Calculated properties

Crystal & Symmetry & System & Functional & Remark & Result \\
\hline
near-interface V_Si in the Hf$_{0.5}$Zr$_{0.5}$O$_{2}$/SiO$_{2}$/Si(001) gate stack & - & 7.2 Å inside the Si from Si/SiO$_{2}$ interface 1 (top (001) face of Si), site with 4 bonds to Si & TASK & one site in one model; a nearby site is lower; a lower state of another sort isn't counted; the defect moves or rebonds away from this site; the same calculation in HSE06 missed its lab check & Hubbard U of the defect level, U_eff, with q = 0 as the middle charge state 0.37 eV; Hubbard U of the defect level, U_eff, with q = -1 as the middle charge state 0.44 eV \\
OH-terminated α-cristobalite SiO$_{2}$(101) with 4.9 OH nm⁻² as single silanols & - & reaction O-SiMe2Cl* + H2O → O-SiMe2(OH)* + HCl (co-reactant's ligand exchange; following O-H* + SiMe2Cl2 → O-SiMe2Cl* + HCl; the grafted Si is bonded to one O of the surface), A$_{cell}$ = 1.63 nm² & r²SCAN+rVV10 & so low a frequency is only rough & transition-state ν$_{imag}$ (lower bound) 66 cm-1 \\
Si(100)-(2×1), with one Cl on each dimer atom & - & etch step Cl(g) → Cl (on the site's own Si and its neighbour Si), with the surface's Si-Si (the named bond) parted (the first reaction of Cl• near the Si-Si dimer bond of (*Si)2(*SiCl)SiCl; doped with As; As in place of a subsurface Si, two bonds from the site), 1.18 nm² cell & HSE06-D3(BJ)//r²SCAN+rVV10 & for very heavy doping, and the dopant's effect is uncertain by about 0.1 eV; its k-points omit Γ, so the gap may be too wide & calculated energy gap E$_{g}$ of the thin slab with its surface states after reaction, before product desorption 1.83 eV \\
PtSSe (S-Pt-Se from the bottom) on PtS$_{2}$ bilayer midway between AbC AbC and AbC BcA stacking & - & stacking order: bottom → top, anions: uppercase, in-plane lattices: strained to match & DFT (LDA) & not checked against measurements & relative energy with respect to AbC AbC stacking 123.84 meV per unit cell; vertical separation between the closest atomic planes of neighboring layers 2.787 Å; Δφ (electrostatic potential in vacuum, above minus below) 652.4 mV \\
layered hexagonal (held flat) ZnO with Na on 4.17% of the cation sites and compensating vacancies on 2.08% of the O sites & - & stress-free, one quasi-random Zn46Na2O47 cell & DFT-PBEsol & not checked against measurements & unit-cell edge length a 3.431 Å; c lattice parameter 4.467 Å \\
H-terminated Si$_{0.5}$Ge$_{0.5}$(100)-(2×1), one H per dimer atom, with Cl replacing H at 1.6 nm⁻² & - & recoil ejection of SiCl from the surface, SiCl launched as a whole with 8.05 eV along the outward normal, its Si having 3 bonds to surface Ge and lying 1.94 Å below the outermost atom, 1.22 nm² surface cell, T = 0 K, single trajectory & r²SCAN molecular dynamics & - & ΔE$_{pot}$ at 128.97 fs 6.37 eV; ΔE$_{pot}$ at 166.37 fs 6.50 eV \\
beta-Si3N4 & P63/m & Al on Si's site next to a vacancy of N, on the N site with 3 Si neighbours at a mean 1.73 Å, net spin 0 μB at charge +2 and 1 μB at charge +1 & r²SCAN + one-dimensional multiphonon theory with HSE06 coupling & a lower electronic state was found; one charge is never the lowest (negative U); the carrier changes its orbital on the way; from an extrapolated curve; other routes probably dominate; such values missed their lab check badly, and real capture can be far faster & electron-capture cross section of the +2 charge state at 300 K, direct multiphonon process 3.8e-21 cm² \\
fluorine-on-oxygen substitutional defect in InGaZnO$_{4}$ (amorphous, low density, 5.24 g/cm³) & - & first shell of the O site before the defect is introduced: Ga at 1.82 Å, Zn at 1.90 Å, In at 2.11 Å & HISS & a learned potential made the glass; not checked against measurements; one site in one model & Fermi level, counted upwards from the conduction band minimum, at which the ion takes two electrons and parts into a neutral O vacancy and a distant ion (charge +1) -0.14 eV \\
the aqueous cleavage of the Ge-Ge bond of GeH3-GeH3 (a cluster model of germanium) by NH2O⁻ & - & 3 further explicit waters, etchant at 1 mol/L, direct path with no adduct & B3LYP-D4/C-PCM & this method missed its lab check; ωB97M-V's barriers for Ge and SiGe are far above those from measured etch rates & ΔG at 25 °C from the lower to the upper of the two points defining the ωB97M-V barrier 125.3 kJ/mol \\
($\bar{1}$11)-oriented HfF$_{4}$ surface & - & reaction Hf(OCH3)* + F* + CH3OH(g) → Hf(OCH3)2* + HF(g) at a top Hf atom (originally bonded to 6 F), 1.78 nm² slab cell & HSE06-D3(BJ)//r²SCAN+rVV10 & not checked against measurements; a state may be metastable & energy change on ligand uptake 0.24 eV \\
O interstitial at SiO$_{2}$/polar GaN interfaces & - & 0.8 Å into the amorphous SiO2 from interface 1, the Ga face, (0001), of GaN against SiO2, bonded to 2 Ga + 1 Si at charge +1, bonded to 1 Ga + 1 Si at charge -2 & DFT-HSE06 & one site in one model; the defect moves or rebonds away from this site; this method missed its lab check; includes rebonding & ΔQ (0/-2) 11.4 amu^½ Å \\
clean m-ZrO$_{2}$($\bar{1}$11) & - & C atom (bonded to 2 H, C and Al; C-C 1.54 Å, C-Al 1.98 Å) of intact adsorbed AlEt3, 0.75 nm⁻² coverage & HSE06 ΔSCF on r²SCAN+rVV10 geometries & not checked against measurements & C 1s core-level shift vs. C bonded to 2 H, C and Al in gas-phase Al(C2H5)3 -1.37 eV \\
zinc-blende InP & F-43m & Mg on In's site next to P on In's site, charge -1 & DFT-r2SCAN & such values missed their lab check, which had only other elements; one k-point can split like atoms by about 0.3 eV & ΔE$_{B}$(P 2p) w.r.t. perfect bulk (initial-state approx., 1 atom, 1.2 Å from defect center) 0.04 eV; ΔE$_{B}$(P 2p) w.r.t. perfect bulk (initial-state approx., 1 atom, 1.6 Å from defect center) 1.23 eV; ΔE$_{B}$(P 2p) w.r.t. perfect bulk (initial-state approx., 1 atom, 2.6 Å from defect center) 0.36 eV; ΔE$_{B}$(P 2p) w.r.t. perfect bulk (initial-state approx., 1 atom, 3.0 Å from defect center) -0.83 eV; ΔE$_{B}$(In 3d) w.r.t. perfect bulk (initial-state approx., 1 atom, 3.3 Å from defect center) -0.22 eV; ΔE$_{B}$(P 2p) w.r.t. perfect bulk (initial-state approx., 1 atom, 3.5 Å from defect center) 0.42 eV \\
amorphous phase of In-Ga-Zn-O with 2:1:3 cation stoichiometry & - & Zn atom (bonded to 4 O at 1.89 to 2.16 Å), pristine, quenched model 6 & LAK on r²SCAN geometries & such values missed their lab check; a learned potential made the glass & C_Q (e²qQ/h) of ⁶⁷Zn 28.3 MHz \\
Ni(CH3CH(CH2)NCHCHNCH(CH3)CH3) adsorbed on Al-terminated NiAl(100) & - & - & rev-vdW-DF2 & - & smallest bond length between Ni of the adsorbate and Al of the surface 2.35 Å; shortest bond from adsorbate Ni to surface Ni 2.77 Å; smallest bond length between C of the adsorbate and Al of the surface 2.03 Å; smallest bond length between N of the adsorbate and Al of the surface 1.96 Å; max. C-C bond length (adsorbate) 1.53 Å; intramolecular Ni–N bond length of the adsorbed species 2.03 Å \\
the reactant complex of the gas-phase protolysis BBr(OH)2 + H2O → B(OH)3 + HBr & - & singlet & PW6B95-D3(BJ)//ωB97X-D3(BJ) & not checked against measurements & ΔH(298 K) relative to separated reactants -28.3 kJ/mol \\
silicon carbodiimide nitride & Aea2, No. 41 & Cu in an interstitial position, each chemical potential set to the energy per atom of the pure element & rev-vdW-DF2 with HSE06 band edges & a lower state may be missing; not checked against measurements & energy of defect formation with the Fermi level at the gap centre 2.11 eV; most stable charge state with the Fermi level at midgap 1 e \\
Si–O scission in Si(OH)$_{3}$-OH by HF(aq) & - & explicit solvation by 4 further H2O, 1 mol dm⁻³ etchant, by an associative mechanism & DLPNO-CCSD(T)/CBS//B3LYP-D4 plus ωB97M-V/SMD solvation & this method missed its lab check & free energy of the pre-reaction complex with respect to the isolated reactants at 25 °C 21.0 kJ/mol; ΔG$_{TS1}$ relative to the sum of the isolated reactants (Si–F bond making, T = 25 °C) 71.0 kJ/mol; relative free energy ΔG of the adduct IM1 at 25 °C (separated reactants taken as zero) 39.6 kJ/mol; Gibbs free energy of the second intermediate (adduct) relative to the separated reactants at 25 °C 18.3 kJ/mol; Gibbs free energy of TS3 (Si-O bond cleavage) relative to the separated reactants at 25 °C 22.1 kJ/mol; ΔG of the product complex vs. separated reactants (25 °C) -5.9 kJ/mol \\
orthorhombic antipolar HfO$_{2}$ (space group No. 61, Pbca) containing strontium on 6.25% of its cation sites and charge-balancing oxygen vacancies on 3.12% of its O sites & - & ε$_{xx}$ = ε$_{yy}$ = 0% referred to the polar phase's (001) plane, this phase's own lowest-energy orientation, one SQS realization, Hf$_{30}$Sr$_{2}$O$_{62}$ & DFT (LDA) & not checked against measurements & smallest of the three pseudocubic lattice parameters 4.981 Å; intermediate-length cell edge in the pseudocubic setting 5.067 Å; longest pseudocubic axis 5.206 Å \\
amorphous phase of In-Ga-Zn-O with 3:1:2 cation stoichiometry & - & O atom (bonded to 1 In, 1 Ga and 1 Zn; to 2 In, 1 Ga and 1 Zn without the defect; 3.42 Å from the defect) at an O vacancy with one H 2.1 Å away (charge -1; as H on metal; the missing O was bonded to 3 In; the metals nearest to the vacant site are In at 1.8 Å, In at 2.1 Å, In at 2.5 Å, In at 3.7 Å and In at 3.7 Å) & LAK on r²SCAN geometries & such values missed their lab check; a learned potential made the glass; the structure isn't a minimum in HSE06; it may ionize in a larger cell; metals trap two of the electrons, and in HSE06 such forms are almost never as stable as charge +1; the sign means little, as η is near 1 & ¹⁷O quadrupole coupling C_Q (eQV_zz/h) -4.14 MHz \\
a free-standing (111) film of 6 cation layers cut from cubic (fluorite, Fm-3m) CeO2 & - & 1×2 cell, bare, doped with 2 Gd for Ce and 1 O vacancy per 102 Å² cell, dopants in the outermost cation layer & PBEsol on r²SCAN+rVV10 geometries & not checked against measurements & solution energy (taking up bixbyite Gd2O3 and giving off fluorite CeO2) 0.187 eV per Gd; vacuum-level offset of the doped film minus that of the undoped film (dopant-side face relative to the opposite face) -0.30 eV \\
an extra Ge atom in amorphous Ti38B25N37 & - & relaxed from the largest voids, mean over sites & DFT-r2SCAN & a learned potential made the glass & electrons lost by Ge at the lowest-barrier hop's transition state (Bader analysis) 0.10 e; atoms-in-molecules (AIM) volume of Ge at the saddle of the easiest diffusion jump 16.7 Å^3; magnetic moment of Ge at the saddle point of the lowest-barrier hop 0 Bohr magnetons; nearest-neighbour distance of Ge at the saddle point of the lowest-barrier hop 2.00 Å \\
α-gallium nitride & - & substitutional As on the N site adjacent to substitutional Be on the Ga site, charge -1, atom: Be with 3 N at 1.78 Å and 1 As at 2.12 Å, part of the defect & HSE06 ΔSCF on r²SCAN geometries & such values missed their lab check, which had only other elements & Be 1s binding energy minus that of beryllium substituting for gallium in charge state -1 -0.54 eV \\
amorphous Ga-Zn oxide (Ga:Zn = 1:2) & - & O atom (neighbours Zn at 1.87 Å (which has 4 O), Ga at 1.91 Å (3 O), Zn at 2.00 Å (4 O), Zn at 2.14 Å (5 O); 2.58 Å from the defect) at an O vacancy holding one H (charge -1; as H on metal; the missing O was bonded to 1 Ga and 3 Zn; nearest metals Zn at 1.7 Å, Ga at 1.9 Å, Zn at 1.9 Å, Zn at 2.0 Å and Zn at 3.5 Å) & HSE06 ΔSCF on r²SCAN geometries & not checked against measurements; a learned potential made the glass; it may ionize in a larger cell; metals trap two of the electrons, and in HSE06 such forms are almost never as stable as charge +1; without the cell's charged background, about 0.2 eV higher per unit of positive charge & O 1s binding energy relative to the average for oxygen in the defect-free film -0.53 eV \\